Calculated properties

I4̄2m Zr₃GeO₈(001) on an Ia3̄ Lu₂O₃(100) substrate | r2SCAN+rVV10 with HSE06 band edges | valence offset (film less substrate) -0.951 eV | conduction offset (film less substrate) -0.951 eV
P6₃/mmc MoS₂(0001) on a F4̄3m InP(111)B substrate | r2SCAN+rVV10 with HSE06 band edges | valence offset (film less substrate) -0.870 eV | conduction offset (film less substrate) -0.806 eV
P4̄m2 Ga₂AsP(001) [zincblende (100)] on a Cmc2₁ Cs₂S₃(010) substrate | r2SCAN+rVV10 with HSE06 band edges | valence offset (film less substrate) 0.585 eV | conduction offset (film less substrate) -0.0723 eV
Fm3̄m Mg₂Si(111) on a P6₃/mmc MoTe₂(0001) substrate | r2SCAN+rVV10 with HSE06 band edges | valence offset (film less substrate) 0.637 eV | conduction offset (film less substrate) -0.0342 eV
Fm3̄m SrS(100) on a P3̄m1 Ba₅Ta₄O₁₅(0001) substrate | r2SCAN+rVV10 with HSE06 band edges | valence offset (film less substrate) 2.19 eV | conduction offset (film less substrate) 1.26 eV
R-3m KLaO2(0001) on Pmc21 AlInN2(010) [wurtzite (10-10)] | r2SCAN+rVV10 with HSE06 band edges | valence offset (film less substrate) 1.62 eV | conduction offset (film less substrate) 4.24 eV
F4̄3m ZnS(100) on a Fm3̄m RbCl(100) substrate, fit 2 | r2SCAN+rVV10 with HSE06 band edges | valence offset (film less substrate) 2.27 eV | conduction offset (film less substrate) -0.615 eV
Fd3̄m Ge(110) on a Fd3̄m Mg₂GeO₄(110) substrate | r2SCAN+rVV10 with HSE06 band edges | valence offset (film less substrate) 3.47 eV | conduction offset (film less substrate) -1.11 eV
P4₂/mnm MgF₂(100) on a P2₁/c Bi₂O₃(010) substrate | r2SCAN+rVV10 with HSE06 band edges | valence offset (film less substrate) -4.59 eV | conduction offset (film less substrate) 1.98 eV
Fd3̄m Ca₂Ta₂O₇(110) on a R3m GeTe(112̄0) substrate, fit 2 | r2SCAN+rVV10 with HSE06 band edges | valence offset (film less substrate) -2.40 eV | conduction offset (film less substrate) 0.610 eV
Fm3̄m PbTe(100) on a P6₃/mmc MoTe₂(0001) substrate, fit 2 | r2SCAN+rVV10 with HSE06 band edges | valence offset (film less substrate) 0.368 eV | conduction offset (film less substrate) -0.455 eV
Pna2₁ ZnSiN₂(100) on a Pm3̄m Ca₃SnO(100) substrate | r2SCAN+rVV10 with HSE06 band edges | valence offset (film less substrate) -3.61 eV | conduction offset (film less substrate) 1.03 eV